crystal, symmetry, system, theory, result
C3Hf5Sn2, "C2/m, monoclinic", "nitrogen incorporated on the carbon sublattice (NC) (site 2 of 2), 1/9 substitution", PBEsol, mean density of states in a window of roughly ±0.4 eV centred on E_F 0.304 states/eV per atom
HfN3Sc2, "P-3m1, trigonal", -, SCAN, mean density of states in a window of roughly ±0.4 eV centred on E_F 0.172 states/eV per atom
As5GeSc8, "I-4, tetragonal", "neutral missing arsenic atom (VAs) (site 2 of 2), 28-site supercell", HSE06, mean density of states in a window of roughly ±0.4 eV centred on E_F 0.815 states/eV per atom
SrAu2Ga2, P4/nmm, "neutral C interstitial, 30-atom cell", HSEsol, mean density of states in a window of roughly ±0.4 eV centred on E_F 0.330 states/eV per atom
C15Hf2Nb16, "P1, triclinic", small pair separation, r2SCAN+rVV10+SOC, mean density of states in a window of roughly ±0.4 eV centred on E_F 0.302 states/eV per atom
BiSbSc2, "P63/mmc, hexagonal", "cadmium incorporated on the scandium sublattice (CdSc), 1/16 substitution", HSE03, mean density of states in a window of roughly ±0.4 eV centred on E_F 0.171 states/eV per atom
KBa3Nb4O12, P4/mmm, -, HSEsol, mean density of states in a window of roughly ±0.4 eV centred on E_F 0.197 states/eV per atom
Al3CuTi, "P3m1, trigonal", -, r²SCAN, mean density of states in a window of roughly ±0.4 eV centred on E_F 0.546 states/eV per atom
Bi2PtSe, "R-3m, rhombohedral", "chlorine incorporated on the selenium sublattice (ClSe), 1/7 substitution", r²SCAN, mean density of states in a window of roughly ±0.4 eV centred on E_F 0.475 states/eV per atom
Br6MgSc2, "C2/m, monoclinic", "neutral missing scandium atom (VSc), 27-site supercell", r2SCAN+D3(BJ), mean density of states in a window of roughly ±0.4 eV centred on E_F 0.443 states/eV per atom
Co3CuS8, "R-3, rhombohedral", "manganese incorporated on the cobalt sublattice (MnCo), 1/6 substitution", r²SCAN, mean density of states in a window of roughly ±0.4 eV centred on E_F 0.366 states/eV per atom; spin polarization near the Fermi level 45.38 %; M_tot per cell 4.288 μ_B; largest atomic spin magnetic moment 1.012 μ_B
Cu3Ni4Zn, "I4/mmm, tetragonal", "aluminum incorporated on the zinc sublattice (AlZn), 1/4 substitution", r2SCAN+SOC, mean density of states in a window of roughly ±0.4 eV centred on E_F 1.066 states/eV per atom
BaCu3S3, "R-3, rhombohedral", "neutral missing sulfur atom (VS), 28-site supercell", optPBE-vdW, mean density of states in a window of roughly ±0.4 eV centred on E_F 0.465 states/eV per atom
Al4CuTi5, "P4/mmm, tetragonal", "neutral missing aluminum atom (VAl) (site 1 of 2), 40-site supercell", PBEsol, mean density of states in a window of roughly ±0.4 eV centred on E_F 0.929 states/eV per atom
In3Ir5, "Cmmm, orthorhombic", -, PBEsol, mean density of states in a window of roughly ±0.4 eV centred on E_F 0.921 states/eV per atom; arithmetic mean of the Voigt and Reuss shear moduli 83.53 GPa; Hill-averaged Young's modulus 223.8 GPa; isotropic Poisson ratio (VRH) 0.340
L12 Fe3Ge, -, "nickel incorporated on the iron sublattice (NiFe), 1/24 substitution", optPBE-vdW, mean density of states in a window of roughly ±0.4 eV centred on E_F 0.914 states/eV per atom; spin polarization near the Fermi level -47.27 %; M_tot per cell 48.9 μ_B; largest atomic spin magnetic moment 2.220 μ_B